amorphous Si2N2O with surface concentrations [NH2] = 1.7 nm⁻², [OH] = 3.4 nm⁻² and [NH] = 3.4 nm⁻², etch step (*NH)(*O)SiF2 + HF(g) + H2O(g) → (*O)SiF3···*NH2 + H2O(g) (HF adding across the Si-N back bond, with H2O as the proton's relay; once the site has reacted with 1 HF), at the Si that starts bonded to F at 1.58, F at 1.60, O at 1.62 and N at 1.68 Å, 1.18 nm² cell by transition-state theory on r²SCAN+rVV10 (remark: this method missed its lab check on barriers; a higher saddle may lie on the way; a lower path may exist; its edge-sharing tetrahedra may be unusually reactive; one patch of a glass that a learned potential made; one site of one small amorphous model; the surface is metastable, as it has a lower form) -> log10 of the rate constant in s⁻¹ for reaction from the adsorbed state at 25 °C -16.4, log10 of the rate constant in s⁻¹ for reaction from the adsorbed state at 250 °C -4.5, log10 of the rate constant in s⁻¹ for reaction from the adsorbed state at 600 °C 1.7
bare Ge(100) surface with buckled (asymmetric) dimers ordered p(2×2), reaction ZrCl4 → ZrCl3* + Cl* (dissociative adsorption), 1.28 nm² cell by transition-state theory on HSE06-D3(BJ)//r²SCAN+rVV10 (remark: r2SCAN+rVV10 missed its lab check on barriers) -> log10 of the rate constant in s⁻¹ from the adsorbed state at 100 °C 10.6, log10 of the rate constant in s⁻¹ from the adsorbed state at 200 °C 11.0, log10 of the rate constant in s⁻¹ from the adsorbed state at 300 °C 11.3, log10 of the rate constant in s⁻¹ from the adsorbed state at 400 °C 11.5
GaSb (110) surface, otherwise clean, reaction AsH2C(CH3)3(g) + CH3* → AsHC(CH3)3* + CH4(g) (exchange with a surface group; the molecule's H atom bonds to the surface group's C atom, and the rest of the molecule stays on the surface) at a surface Ga atom, a neighbouring Sb bears H, 1.58 nm² cell by transition-state theory on ωB97M-V//r²SCAN+rVV10 (remark: not checked against measurements) -> log10 of the rate constant in s⁻¹ from the adsorbed state at 400 °C 1.5, log10 of the rate constant in s⁻¹ from the adsorbed state at 550 °C 3.5, log10 of the rate constant in s⁻¹ from the adsorbed state at 700 °C 4.9
(0001) face of 4H-SiC with one hydrogen atom bonded to every surface silicon atom, etch step (*C)SiH3 + *Si-H → *C-*Si + SiH4(g), where the two that stay were already bonded before the step (SiH4 leaving, with a neighbour's H; once the site has reacted with 2 H2), 0.98 nm² cell by transition-state theory on HSE06-D3(BJ)//r²SCAN+rVV10 (remark: r2SCAN+rVV10 missed its lab check on barriers; on the hexagonally stacked one of this polytype's two terraces) -> barrier-crossing rate constant at 25 °C, expressed as log10(k/s⁻¹) -7.8, barrier-crossing rate constant at 250 °C, expressed as log10(k/s⁻¹) 1.4, barrier-crossing rate constant at 600 °C, expressed as log10(k/s⁻¹) 6.3
α-cristobalite SiO2(101) surface with 4.9 single silanol groups/nm², reaction O-Zr(NMe2)3* + H2S → O-Zr(NMe2)2(SH)* + HNMe2 (co-reactant's ligand exchange; following O-H* + Zr(NMe2)4 → O-Zr(NMe2)3* + HNMe2; the grafted Zr is bonded to one O and one OH of the surface), 1.63 nm² cell by transition-state theory on HSE06-D3(BJ)//r²SCAN+rVV10 (remark: r2SCAN+rVV10 missed its lab check on barriers; the products lie above the transition state; the starting surface has a lower form) -> log10 of the rate constant (s⁻¹) for reaction from the adsorbed state at 300 °C 9.9, log10 of the rate constant (s⁻¹) for reaction from the adsorbed state at 400 °C 10.2
(10-10) surface of β-Si3N4 terminated by NH2 (4.5 nm⁻²) and NH (4.5 nm⁻²), etch step (*N)Si(OH)3 + H2O(g) + H2O(g) → *NH + H2O(g) + Si(OH)4(g) (H2O breaking the last Si-N back bond, with a second H2O as the proton's relay; once the site has reacted with 2 H2O; the site also has a dative bond to *NH2), 1.32 nm² cell by transition-state theory on rev-vdW-DF2//r²SCAN+rVV10 (remark: r2SCAN+rVV10 missed its lab check on barriers; a barrierless path may exist; a higher saddle may lie on the way; a lower path may exist) -> log10 of the rate constant in s⁻¹ for reaction from the adsorbed state at 25 °C -4.1, log10 of the rate constant in s⁻¹ for reaction from the adsorbed state at 250 °C 3.0, log10 of the rate constant in s⁻¹ for reaction from the adsorbed state at 600 °C 6.7
otherwise clean InP(110), reaction Al(CH3)2* → AlCH3* + CH3* (decomposition of an adsorbed fragment; the group's CH3 moves to a surface In atom that is bonded to its site, and its Al atom bonds to a surface P atom that is two bonds from its site) at two bonded surface atoms (In-CH3 and P-Al(CH3)2), 1.47 nm² cell by transition-state theory on HSE06-D3(BJ)//r²SCAN+rVV10 (remark: r2SCAN+rVV10 missed its lab check on barriers; the surface rearranged as it relaxed) -> log10(k/s⁻¹) from the start of the reaction path at 400 °C 7.4, log10(k/s⁻¹) from the start of the reaction path at 550 °C 8.4, log10(k/s⁻¹) from the start of the reaction path at 700 °C 9.1
Si(111), with one OH on each top Si atom, reaction O-H* + SiH3(NiPr2) → O-SiH3* + HNiPr2 (first ligand exchange), 1.15 nm² cell by transition-state theory on HSE06-D3(BJ)//r²SCAN+rVV10 with a ωB97M-V cluster correction (remark: r2SCAN+rVV10 missed its lab check on barriers) -> log10 of the rate constant (s⁻¹) for reaction from the adsorbed state at 100 °C 6.1, log10 of the rate constant (s⁻¹) for reaction from the adsorbed state at 200 °C 7.3, log10 of the rate constant (s⁻¹) for reaction from the adsorbed state at 300 °C 8.1, log10 of the rate constant (s⁻¹) for reaction from the adsorbed state at 400 °C 8.7
θ-TaN(0001), with a full layer of NH in the places of the next N, reaction N-Ta(NMe2)4* + N → N-Ta(NMe2)3(NMeCH2)* + NH (hydrogen abstraction by a radical; following N-H* + Ta(NMe2)5 → N-Ta(NMe2)4* + HNMe2; the grafted Ta is bonded to one N of the surface), 0.89 nm² cell by transition-state theory on rev-vdW-DF2//r²SCAN+rVV10 (remark: not checked against measurements; its electronic state is in doubt) -> log10 of the rate constant in s⁻¹ from the adsorbed state at 300 °C 8.8, log10 of the rate constant in s⁻¹ from the adsorbed state at 400 °C 9.4
otherwise H-covered Ge(001)-2×1, reaction F* + H* → HF(g) (recombinative desorption) at neighbouring atoms of two dimers in one row (Ge-F and Sn-H), 2.56 nm² cell by transition-state theory on HSE06-D3(BJ)//r²SCAN+rVV10 (remark: r2SCAN+rVV10 missed its lab check on barriers) -> log10[k(300 °C)/s⁻¹] -1.4, log10[k(400 °C)/s⁻¹] 0.8, log10[k(500 °C)/s⁻¹] 2.4
hydroxylated monoclinic HfO2(001), with 7.6 bridging OH per nm², reaction O-H* + O-Ti(OiPr)3* → (O)2Ti(OiPr)2* + iPrOH (later ligand exchange; following O-H* + Ti(OiPr)4 → O-Ti(OiPr)3* + iPrOH; the grafted Ti is bonded to two O and one OH of the surface), 1.06 nm² cell by transition-state theory on RPBE//r²SCAN+rVV10 (remark: r2SCAN+rVV10 missed its lab check on barriers) -> lg(k/s⁻¹) for passage through the transition state at 100 °C 1.6, lg(k/s⁻¹) for passage through the transition state at 200 °C 4.0, lg(k/s⁻¹) for passage through the transition state at 300 °C 5.6, lg(k/s⁻¹) for passage through the transition state at 400 °C 6.7
bare AlN(10-10) surface, reaction Ti(NMe2)4 → Ti(NMe2)3* + NMe2* (dissociative adsorption), 0.93 nm² cell by transition-state theory on HSE06-D3(BJ)//r²SCAN+rVV10 (remark: r2SCAN+rVV10 missed its lab check on barriers; a lower path may exist; crowded by its periodic images) -> log10 of the rate constant in s⁻¹ from the adsorbed state at 100 °C -2.2, log10 of the rate constant in s⁻¹ from the adsorbed state at 200 °C 1.0, log10 of the rate constant in s⁻¹ from the adsorbed state at 300 °C 3.0, log10 of the rate constant in s⁻¹ from the adsorbed state at 400 °C 4.4